First-principles data

At the DFT (r2SCAN) level, BaCu2GaS4 (I-42m) shows an average DOS within approximately ±0.2 eV of the Fermi level of 0.477 states/eV per atom.
At the DFT (r2SCAN) level, TiNbMo₅ (Fmm2) shows an average DOS within approximately ±0.2 eV of the Fermi level of 0.763 states/eV per atom.
According to LAK, Sr₂In₂Bi (Cmmm) has an average DOS within approximately ±0.2 eV of the Fermi level of 0.419 states/eV per atom.
According to v2-sregTM, TcF6 (R-3) (at 2 GPa) has an average DOS within approximately ±0.2 eV of the Fermi level of 1.568 states/eV per atom.
At the vdW-DF2 level, ScCo3B2 (P6/mmm) shows an average DOS within approximately ±0.2 eV of the Fermi level of 0.576 states/eV per atom.
According to hybrid DFT (HSE06), Ru₃Ir₂Ni₂ (R3̄m) (biaxial ε∥ = +1%, (101̄0) plane) has an average DOS within approximately ±0.2 eV of the Fermi level of 0.843 states/eV per atom.
At the OFR2 level, TiW₃C₂N₂ (P3m1) (cell parameters taken from CrW₃C₂N₂) shows an average DOS within approximately ±0.2 eV of the Fermi level of 0.296 states/eV per atom, a DOS spin polarization near EF of -10.77 % and a largest single-site spin moment (m_max) of 0.482 μ_B.
According to PBEsol+SOC, Fe₂NiZnP (P4/mmm) (remark: not the ground state) has an average DOS within approximately ±0.2 eV of the Fermi level of 0.829 states/eV per atom, a largest single-site spin moment (m_max) of 1.953 μ_B and a magnitude of the largest atomic orbital magnetic moment of 0.020 μ_B.
At the DFT-LDA level, AuIn₂ (Fm3̄m) (+1.5% uniaxial deformation along [111]) shows an average DOS within approximately ±0.2 eV of the Fermi level of 0.345 states/eV per atom and a mean Fermi velocity ⟨vF⟩ of 11.58 10⁵ m/s.
At the WC level, MgTiVO₄ (Cm) (remark: not the ground state) shows an average DOS within approximately ±0.2 eV of the Fermi level of 0.334 states/eV per atom, a DOS spin polarization near EF of 51.04 % and a largest single-site spin moment (m_max) of 2.002 μ_B.
At the HISS+SOC level, Hf₂ZrVMn₂Si₄ (Cm) (+0.8% uniaxial deformation along [010]) shows an average DOS within approximately ±0.2 eV of the Fermi level of 0.325 states/eV per atom.
According to DFT (PBEsol), UPAs (P4/nmm) has an average DOS within approximately ±0.2 eV of the Fermi level of 1.500 states/eV per atom, a DOS spin polarization near EF of 68.93 % and a largest single-site spin moment (m_max) of 1.145 μ_B.